Simulation summary

| crystal | symmetry | functional | bulk modulus B0 [GPa] |
|---|---|---|---|
| PbSiGe2 | R3m | PET-OMat-S (machine-learned potential) | 46 |
| YPtBi | F-43m | PET-OMat-S (machine-learned potential) | 79 |
| InGaP2 | P3m1 | SevenNet-l3i5+D3(BJ) (machine-learned potential) | 64 |